First-principles data

compound; symmetry; system; method; remark; result; lab value
PdNiGeSi; Pmn21; (010) surface, 5.7 Å film; PET-OMat-S (machine-learned potential); -; surface energy 1.15 J/m2; -
barium strontium titanium oxide BaSr2Ti3O9; P-3m1, no. 164; Sc-on-Ti substitution (ScTi) (site 2 of 2), 1 out of 6; DFT (PBE); doubtful: it includes the strain energy of another functional's geometry; substitution energy 1.12 eV; -
PdSeS; Pca2_1, no. 29; neutral O interstitial (O_i), 24-atom supercell, referenced to the pure elements; rev-vdW-DF2; -; defect formation energy -0.01 eV; -
Au2Bi; Fd-3m; neutral Au vacancy, 24-atom cell, Au-rich; MS2; doubtful: it includes the strain energy of another functional's geometry; defect formation energy 1.13 eV; -
ZnCd3Se4; P-43m; neutral Se vacancy, 32-atom cell, from the pure elements; r2SCAN+rVV10+SOC; doubtful: it includes the strain energy of another functional's geometry; defect formation energy 2.99 eV; -
calcium magnesium sulfide CaMgS2; R-3m, no. 166; -; DFT (PBEsol); -; calculated smallest direct gap 3.599 eV; -
ordered Hf0.75Zr0.25S2; P2/m, no. 10; isolated sheet, 1 ML; PET-MAD-S 1.6+D3(BJ) (machine-learned potential); -; cleavage energy 0.34 J/m2; -
(101) CuAl2-type AgIn2 surface; -; 13.4 Å thick layer; r2SCAN meta-GGA; -; surface energy 0.53 J/m2; -
Y-Pb compound YPb3; Pm-3m, no. 221; (111) face, 8.5 Å thick layer; r2SCAN meta-GGA; -; calculated band gap 0.00 eV; bulk YPb3 (L1_2, Pm-3m): band gap = 0 eV (a metal, no gap)
PbS2; I4/mcm; neutral S vacancy, 24-atom cell, S-rich; RPBE; doubtful: it includes the strain energy of another functional's geometry; defect formation energy 0.09 eV; -
MgCdZn2O4; Pm; -; PBE+D3(BJ); doubtful: it includes the strain energy of another functional's geometry; energy of formation -1.62 eV/atom; -
rock salt sodium fluoride; -; -; r2SCAN+rVV10; -; highest zone-centre vibration of the computed cell 307.5 cm⁻¹; -
(100) ordered AlAs0.4Sb0.6 surface; I-4m2, no. 119; 8.5 Å thick layer; LAK; -; electron affinity 4.00 eV; -
Nb; Im-3m; (110) surface, 11.7 Å film; PET-OMat-S (machine-learned potential); -; surface energy 1.98 J/m2; Nb (Im-3m): mean surface energy = 2.1 J/m² (high temperature, near melting point)
Ti-Nb-Ru compound TiNbRu2; Fm-3m, no. 225; (110) face, 8.7 Å thick layer; DFT (PBEsol); -; surface energy 2.38 J/m2; -
ordered Hf0.2Zr0.8N; I4/m, no. 87; neutral N interstitial (N_i), 30-atom supercell, referenced to the pure elements; MACE-MPA-0 (machine-learned potential); -; defect formation energy 3.27 eV; -